DFT results

the gas-phase dissociative electron attachment e⁻ + HfCpMe → HfCp⁻ + CH3 was studied in r2SCAN-D4//ωB97X-D3(BJ) (remark: not checked against measurements), where its thermodynamic threshold energy at 0 K equals 2.46 eV.

the gas-phase dissociative ionization e⁻ + ZrCp(OH) → ZrCp⁺ + OH + 2 e⁻ was studied in CCSD(T)//ωB97X-D3(BJ) (remark: not checked against measurements), where its thermodynamic threshold energy at 0 K equals 11.24 eV.

Within ωB97M-V//ωB97X-D3(BJ), the CF3CHCF3 + F⁻ channel of DEA to gaseous CF3CHFCF3 (parent molecule: 1,1,1,2,3,3,3-heptafluoropropane) (remark: not checked against measurements) is found to have a thermodynamic threshold energy at 0 K of 1.33 eV.

the ion-pair process e⁻ + Ir(C2H4)(CO) → [Ir(C2H4)]⁻ + [CO]⁺ + e⁻ (gas phase) was studied in ωB97M-V//ωB97X-D3(BJ) (remark: not checked against measurements; unsure, as CCSD(T) disagrees; a ground state's spin is unsure; spin-contaminated), where its thermodynamic threshold energy at 0 K equals 15.98 eV.

Within PBE0-D3(BJ)//ωB97X-D3(BJ), the gas-phase dissociative ionization e⁻ + GeMe(OMe)3 → Ge(OMe)3 + CH3⁺ + 2 e⁻ (remark: not checked against measurements) is found to have a thermodynamic threshold energy at 0 K of 13.32 eV.

Within r2SCAN-D4//ωB97X-D3(BJ), the gas-phase ion-pair formation e⁻ + SnEtCl2 → SnCl2⁻ + C2H5⁺ + e⁻ (remark: not checked against measurements) is found to have a thermodynamic threshold energy at 0 K of 7.44 eV.

the gas-phase ion-pair formation e⁻ + Mo(NtBu)2H → Mo(NtBu)2⁺ + H⁻ + e⁻ was studied in ωB97M-V//ωB97X-D3(BJ) (remark: not checked against measurements), where its thermodynamic threshold energy at 0 K equals 8.62 eV.

the gas-phase ion-pair formation e⁻ + GeCl2(NMe2)2 → GeCl(NMe2)2⁺ + Cl⁻ + e⁻ was studied in ωB97M-V//ωB97X-D3(BJ) (remark: not checked against measurements), where its thermodynamic threshold energy at 0 K equals 6.94 eV.